Compound & Symmetry & Case & Theory & Remark & Result \\
\hline
IrF* → Ir* + F* on C-precovered Ir(111) (3.9 C/nm²) & - & 1.03 nm² cell & rev-vdW-DF2 & the saddle has no imaginary mode on a rigid slab; the layer rearranges into a higher form than its reference, and a lower one may exist; the search may have missed a lower arrangement of the layer & TS Ir···F distance (bond cleavage) 3.26 angstrom; net atomic Bader charges summed over the adsorbate in the transition state -0.38 e; ΔE$_{ZPE}$‡ for the forward reaction -0.01 eV \\
Si on Ti's site in a stack of amorphous HfO2 between TiN(001) electrodes with 5.2 more O per nm² & - & 0.9 Å from the electrode's outer plane at interface 1, at a site bonded to 5 N + 1 O, 8.6×10¹³ per cm² & HSE06 & one site in one model; the defect moves or rebonds away from this site; includes another atom's leaving its site; a hybrid's energy for a metal is a doubtful reference; not checked against measurements & defect formation energy at the Fermi level of the electrode, relative to Si and hcp Ti 1.23 eV \\
lanthanum-doped wurtzite Al$_{0.75}$Sc$_{0.25}$N (8.33% of cation sites) & - & (0001) film at +3% biaxial strain, one quasi-random Al32Sc12La4N48 cell, single domain & PBEsol & not checked against measurements & piezoelectric coefficient e$_{33}$ 3.42 C/m²; piezoelectric coefficient e$_{31}$ -0.69 C/m²; piezoelectric coefficient e$_{15}$ -0.26 C/m²; e31,f -3.36 C/m² \\
substitutional S on Ti sites at the (101) twin boundary in C54 TiSi$_{2}$ & - & 1.24 solute atoms per nm², with a the shortest axis and c the longest & PBEsol + Landauer transport & the same calculation in r2SCAN missed its lab check on pure metals' clean boundaries; may not be converged & solute-induced increase in specific grain boundary resistance 0.487 fΩ m²; specific resistance 1.46 fΩ m²; mean probability of electron backscattering at the interface 48.4 %; Landauer conductance divided by cross-sectional area 0.3320 ×10¹⁵ S/m² \\
gas-phase dissociation SiCpMe3 → SiMe3 + Cp & - & - & PBE0-D3(BJ)//ωB97X-D3(BJ) & not checked against measurements & bond strength (BDE, 0 K) 3.10 eV \\
[Zn(C$_{4}$H$_{5}$NO$_{4}$)(H$_{2}$O)$_{3}$] species in an aqueous medium & - & octahedral, singlet, ligand bound by 1 amine N and 2 carboxyl O; ligand, in any protonation state: iminodiacetate & ωB97M-V/SMD//B3LYP-D4 with no outer waters & - & WBI(Zn–O_carboxyl) 0.12; Zn–N(amino) WBI 0.13; smallest Wiberg bond order among the Zn–OH2 bonds 0.10; max. WBI(Zn–OH2) 0.11 \\
H-covered Si(110) & - & neutral Al atom on Si's site, 1.25 nm² cell & r²SCAN+rVV10 & - & change in the cell's outward dipole (with Al in the top atomic layer, from the slab with Al in the sixth atomic layer) -0.40 e Å; change in the cell's outward dipole (with Al in the second atomic layer, from the slab with Al in the sixth atomic layer) -0.27 e Å; change in the cell's outward dipole (with Al in the third atomic layer, from the slab with Al in the sixth atomic layer) -0.21 e Å; change in the cell's outward dipole (with Al in the fourth atomic layer, from the slab with Al in the sixth atomic layer) -0.13 e Å; change in the cell's outward dipole (with Al in the top atomic layer, without that site's H, from the slab with Al in the sixth atomic layer) 0.00 e Å \\
LaCo$_{2}$B$_{2}$ & I4/mmm & r2SCAN structure & LAK & - & ρ₀λ product along a (constant mean free path approximation) 16.7 ×10⁻¹⁶ Ω m²; c-axis ρ₀λ figure of merit in the constant-mean-free-path approximation 12.5 ×10⁻¹⁶ Ω m²; ρ$_{0λ}$ from the directionally averaged conductivity in the constant-mean-free-path approximation 15.0 ×10⁻¹⁶ Ω m² \\